Simulation summary

gallium(III) nitride (GaN), Ge-for-Ga substitution paired with a missing Ga atom, defect charge of -2 by r2SCAN meta-GGA → average net Bader charge of 2 gallium atoms at a distance of 3.5 Å from the defect centre 1.61 e, atoms-in-molecules (AIM) charge of one nitrogen atom 3.5 Å from the defect's center -1.58 e, atoms-in-molecules (AIM) charge of one gallium atom 3.9 Å from the defect's center 1.61 e, average net Bader charge of 2 gallium atoms at a distance of 4.2 Å from the defect centre 1.61 e, average net Bader charge of 2 gallium atoms at a distance of 4.5 Å from the defect centre 1.62 e
zinc-blende GaAs (F-43m), interstitial Ga, charge +1 by r2SCAN meta-GGA → atoms-in-molecules (AIM) charge of one gallium atom 0.0 Å from the defect's center 0.32 e, average net Bader charge of 4 gallium atoms at a distance of 2.6 Å from the defect centre 0.62 e, average net Bader charge of 6 arsenic atoms at a distance of 2.9 Å from the defect centre -0.67 e, average net Bader charge of 5 gallium atoms at a distance of 4.7 Å from the defect centre 0.67 e
β-gallia, Ga self-interstitial, charge +1, atom: Ga with 4 O at 1.79 to 1.93 Å, 2.7 Å from the defect by r2SCAN meta-GGA → ground-state q_Bader(Ga) 1.88 e, change in Ga Bader charge relative to the perfect crystal -0.03 e
bare amorphous InGaZnO4, surface Ga atom (bonded to 3 O, and to O of the adsorbate; 2.0 Å below the adsorbate-free surface's top heavy atom) beside reacted MoO2Cl2 (split into ClMoO2 (on Ga and O) and Cl (on Zn)), coverage 0.86 per nm² by r²SCAN on r²SCAN+rVV10 geometries (remark: one small patch, and a learned potential made the glass; other products may be lower) → Bader atomic charge q(Ga) in the electronic ground state 1.88 e, net Bader charge of the core-ionized gallium atom, core-hole charge included 2.27 e
corundum (aluminium oxide), Ga-for-Al substitution paired with interstitial H, charge +1, atom: Ga with 6 O at 1.86 to 2.28 Å, part of the defect by r2SCAN meta-GGA → ground-state q_Bader(Ga) 1.98 e
hexagonal aluminum nitride (AlN) (P6_3mc), Ga_Al at the (11-20) prismatic stacking fault, shift vector 1/2[1-101], supercell charge 0 by r2SCAN meta-GGA → Bader charge of Ga at the site nearest the fault plane 1.63 e, dNN(Ga), site closest to fault plane 1.903 angstrom, QTAIM charge of Ga at a site remote from the fault 1.66 e, Ga nearest-neighbour distance far from the fault plane 1.939 angstrom, ΔV_rel at a site remote from the fault plane 2.0 Å3
extra gallium atom in H-free silicon oxycarbide glass containing 9% C, q = +2, average of the lowest-energy sites of the cells by r2SCAN meta-GGA (remark: the glass is a bond-switching model; charge or spin leaves the guest in some cells) → atoms-in-molecules (AIM) charge on Ga 1.24 e, net spin moment 1 μ_B
clean NiAl(110) slab, Ga atom (bonded to 3 C, and to Ni and 2 Al of the surface) of intact adsorbed GaEt3, adsorbate coverage of 1.08 per nm² by r²SCAN on r²SCAN+rVV10 geometries (remark: at best metastable, as a reacted form is lower) → Bader atomic charge q(Ga) in the electronic ground state 0.88 e, net Bader charge of the core-ionized gallium atom, core-hole charge included 0.86 e, increase in the adsorbate's Bader electron population with the core hole (an overestimate of the charge transfer) 0.84
CuAu-I ordered InGaAs2 (P-4m2), Sn on In's site, In and Ga in alternate (001) planes (the real alloy is mostly random), charge +1, atom: Ga with 4 As at 2.47 to 2.52 Å, 4.2 Å from the defect by r2SCAN meta-GGA → ground-state q_Bader(Ga) 0.68 e, change in Ga Bader charge relative to the perfect crystal 0.00 e